Compound, Space group, Method, Result
TaW₅ReS₂₂, "P1, #1", HSE06+D3, heat of formation -0.64 eV/atom
2H delafossite cuprous chromite, -, "r2SCAN+U, quasi-harmonic to first order", "r2SCAN+U mean linear CTE at 300 K 4.9 ×10⁻⁶ K⁻¹; mean linear thermal expansion coefficient from 300 to 1000 K calculated with r2SCAN+U 6.4 ×10⁻⁶ K⁻¹; r2SCAN+U Grüneisen parameter γ at 300 K 0.80; (∂p/∂T)_V (300 K, r2SCAN+U) 2.26 MPa/K; coefficient of linear thermal expansion (CLTE) in the a direction at 300 K calculated with r²SCAN+U 7.0 ×10⁻⁶ K⁻¹; coefficient of linear thermal expansion in the b direction at 300 K calculated with r2SCAN+U 7.0 ×10⁻⁶ K⁻¹"
Rb₂Zn₅Sb₄, "Cmcm, #63", HSE06 hybrid DFT, heat of formation -0.31 eV/atom
Rh₇As₅Se₁₁, "R3, #146", r2SCAN meta-GGA, heat of formation -0.58 eV/atom